r²SCAN gives cubic Hg2Mg2SF6 (space group Fd-3m) a zz component of the Mg electric-field-gradient tensor in its principal axis system of 0.137 ×10²¹ V/m², a Mg-site field-gradient asymmetry parameter of 0.00, a magnitude of C_Q(Mg) of 0.660 MHz, a highest Mg NQR frequency of 0.198 MHz, a zz component of the S electric-field-gradient tensor in its principal axis system of 0.00 ×10²¹ V/m² and a zz component of the F electric-field-gradient tensor in its principal axis system of 2.31 ×10²¹ V/m².

r²SCAN gives orthorhombic Co6Ti5Zr (space group Cmmm) a zz component of the Zr electric-field-gradient tensor in its principal axis system of -0.16 ×10²¹ V/m², a Zr-site field-gradient asymmetry parameter of 0.97, a magnitude of C_Q(Zr) of 0.670 MHz and a highest Zr NQR frequency of 0.178 MHz.

r²SCAN predicts that Li2Ta2O3F6 (space group P3121) has a hole effective mass in the ab plane of 1.6 m0.

r²SCAN+U+rVV10 gives monoclinic MnCuBr6 (space group C2/m) a magnetic moment at the Cu site of -0.47 μ_B and a magnetic moment at the Mn site of 3.57 μ_B.

r²SCAN+rVV10 predicts that triclinic In4Hg3I4 (space group P-1) has a smallest mercury–mercury separation d_min of 3.07 Å, a minimum Hg–In interatomic distance of 3.10 Å and a minimum In–I interatomic distance of 3.16 Å.

r²SCAN predicts that cubic GaNiBa (space group P213) has a volume of 25 Å3/atom.

r²SCAN+rVV10 gives orthorhombic FeBiBa2Se5 (space group Pnma) an electron density-of-states effective mass of 3.2 m0, a N_c at 300 K of 1.4e+20 per cm³, an energy difference from the first conduction band to the next with the same spin of 0.00 eV, an effective mass of a hole (m*_h) of 10 m0, an effective hole mass for density of states calculations of 8.3 m0 and an effective density of states for holes at T = 300 K of 6e+20 per cm³.

r²SCAN gives NaCeNiS3 (space group Cmcm) a highest spin moment in any atom-centred sphere of 0.99 μ_B.

HSE06 predicts that orthorhombic Pu2CuTlSe4 (space group Cmcm) has a calculated energy band gap of 1.4 eV.

r²SCAN predicts that Nb12IrSn3 (space group Pmmm) has a bulk modulus K of 184 GPa.

r²SCAN+rVV10 gives monoclinic C14H8S2 (space group P21/c) a bulk modulus K of 12 GPa.

r²SCAN+rVV10 predicts that triclinic C14H15NO (space group P-1) has a number of electrons in occupied 2p states per N atom of 3.3 and a normalized first moment of the occupied N 2p projected density of states about the VBM of -3.64 eV.

r²SCAN predicts that V12Fe3Co (space group Pmmm) has a volume of 12 Å3/atom.

HSE06 gives K2NiF4-type Ca2SiO4 a calculated minimum direct band gap of 6.95 eV and a calculated E_gap with SO coupling of 6.12 eV.

r²SCAN + SOC gives triclinic MgCaP2O7 (space group P-1) a magnitude of the valence-band spin splitting of 0.00 meV, a coefficient α of the SOC-induced valence-band spin splitting of 0.00 eV Å, a spin splitting of the conduction band of 0.00 meV and a spin-splitting parameter α of the conduction band of 0.00 eV Å.

r²SCAN gives tetragonal Zn2Pt9Zr (space group P4/mmm) a volume of 15 Å3/atom.

HSE06 predicts that Cs2CeI4Br2 (space group C2/m) has a calculated minimum direct band gap of 1.98 eV, a calculated E_gap with SO coupling of 1.60 eV and a calculated E_g^dir (with SOC) of 1.78 eV.

r²SCAN+rVV10 shifted to the HSE06 gap predicts that Rb2OsBrCl6 (space group P-1) has a RI (long-wavelength limit) of 2.56, a high-frequency dielectric constant of 6.55, a n(589 nm) of 1.45, a long-wavelength birefringence of 0.773, a Δn(589 nm) of 0.258 and an energy at which direct absorption first reaches 1 per micrometre of 0.89 eV.

r²SCAN predicts that PtSi2 (space group Pnnm) has a shear modulus μ of 79.6 GPa, a Young modulus of 205 GPa, a Poisson ratio (ν) of 0.29, a density of 8.70 g/cm³, a bulk modulus of 154 GPa and a universal anisotropy factor A_U of 1.2.

HSE06 predicts that monoclinic ThBaRb2O4 (space group P2/m) has a calculated minimum direct band gap of 4.08 eV, a calculated E_gap with SO coupling of 3.95 eV and a calculated E_g^dir (with SOC) of 3.95 eV.

r²SCAN+U gives orthorhombic NiY2BaO5 (space group Immm) a bulk modulus K of 144 GPa.

r²SCAN+rVV10 shifted to the HSE06 gap gives triclinic C18H28CoF6O6 (space group P-1) a principal refractive index at 589 nm (38° from a) of 1.49, a n at 589 nm along the indicatrix axis 27° from the crystallographic c axis of 1.60 and a principal refractive index at 589 nm (56° from a) of 1.66.

r²SCAN predicts that NiIrCuSn (space group F-43m) has a number of electrons in occupied 3d states per Ni atom of 9.0, a mean energy of the filled nickel 3d states measured from the Fermi level of -1.76 eV, a number of electrons in occupied 5d states per Ir atom of 8.3, a mean energy of the filled iridium 5d states measured from the Fermi level of -3.08 eV, a number of electrons in occupied 3d states per Cu atom of 9.7 and a mean energy of the filled copper 3d states measured from the Fermi level of -2.89 eV.

r²SCAN gives rhombohedral Ag4LaCa2Sr (space group R-3m) a volume of 27 Å3/atom.